Computed values

P5 Sc1 Y4 (space group I4/m, #87), neutral P vacancy (next to 2 Sc and 4 Y), 30-atom supercell, referenced to the pure elements; DFT (r2SCAN); defect formation enthalpy ΔH$_f$ 3.3 eV
Cs1 Sb2 Tl1 Zn2 (space group P$\bar{3}$m1, #164), (11$\bar{2}$0) surface plane, thickness t = 6.8 Å; HISS; CBM depth below vacuum 2.9 eV